| Compound | Symmetry | System | Method | Remark | Result |
|---|---|---|---|---|---|
| rock-salt ZrN | Fm-3m | +4.5% shear strain between [001] and [110] | HSE06 | - | lowest optical phonon frequency at Γ (imaginary shown as negative) 503.6 1/cm |
| NaRbTe | F-43m, cubic | - | PET-OMAD-S (machine-learned potential) | without LO-TO splitting | top zone-centre optical mode 105 1/cm |
| Ca2Pd3Sb | R-3m | - | r2SCAN | - | unit cell dimension a 5.670 angstrom; c 13.07 angstrom; density 7.134 g/cm^3; mean nearest-neighbour distance 2.874 angstrom |
| HfIn3N4 | Pm-3m, cubic | - | PBEsol | - | E_form -0.24 eV per atom |